With r²SCAN+SOC, we obtain for Ge substituting for P (next to 1 B) in GaBPSb in Cm (1 in 6) a DOS near E_F (about ±0.4 eV) of 0.112 states/eV per atom. Calculations on neutral interstitial F (F_i) in In3AlAs2Sb2 in Amm2, #38 (simulation box of 32 atoms) with r2SCAN yield a calculated largest spacing between adjacent energy levels near the Fermi level of 0.289 eV and a calculated energy separation between the highest filled and lowest empty states of 0.000 eV. Calculations on a neutral Na vacancy (16-fold site) in Na6CoSe4 in P63mc (44-atom cell) with GAM yield a total spin moment m_s of the cell of 13 Bohr magnetons and a maximum local spin moment of 2.313 Bohr magnetons. Calculations on Ba3Fe2PbO9 in P-3m1, #164 with r2SCAN yield a total magnetic moment per atom of 0.53 μ_B/atom. With r2SCAN, we obtain for a (110)-oriented film of Mg2Sc2MnS6 (~10 Å thick, indexed on the ordered crystal's axes, outermost S replaced by Te) a maximum local spin moment of 4.392 Bohr magnetons. With mBEEF, we obtain for Sn substituting for Ge in Ni5GeSi in P4/mmm (1 in 4) (remark: doubtful: it includes the strain energy of another functional's geometry) a ΔE_sub of 0.52 eV. Calculations on Nb substituting for Ta in K2TaRuO6 in Fm-3m (1 in 4) with PBEsol (remark: not the ground state; doubtful) yield a ΔE_sub of 0.42 eV. With rVV10, we obtain for a sheet of CrSeI in Pmmn (1 layer) an EA of 5.27 eV.